First-principles data

CuCo3Se4 [I-42m] by DFT (r2SCAN) (remark: the magnetic order is undecided) → net magnetic moment μ 0.2 μ_B/atom
Mn6FeIr3 [Cmmm] by DFT (r2SCAN) (remark: the magnetic order is undecided) → net magnetic moment μ 0.0 μ_B/atom
TaCo3H [P6_3/mmc] by DFT (r2SCAN) (remark: the magnetic order is undecided) → net magnetic moment μ 0.0 μ_B/atom
RbBeP [C2/m] by r²SCAN+rVV10 → net magnetic moment μ 0.0 μ_B/atom
La8Mn3Fe4O24 [R-3] by r²SCAN+U → net magnetic moment μ 0.7 μ_B/atom
NbReO4Br4 [C2] by r²SCAN+rVV10 → net magnetic moment μ 0.0 μ_B/atom
LaYTe3 [R3m] by rev-vdW-DF2 → net magnetic moment μ 0.0 μ_B/atom
Si2As2Te [Cc] by DFT (r2SCAN) → net magnetic moment μ 0.0 μ_B/atom
NaAgPdBr6 [R3] by r²SCAN+rVV10 → net magnetic moment μ 0.0 μ_B/atom
GaSi2Se [P-3m1] by r²SCAN+rVV10 → net magnetic moment μ 0.0 μ_B/atom
Hg3AsTe4Cl [P6_3mc] by r²SCAN+rVV10 → net magnetic moment μ 0.0 μ_B/atom
NiFe2SiO6 [R3] by r²SCAN+U → net magnetic moment μ 0.8 μ_B/atom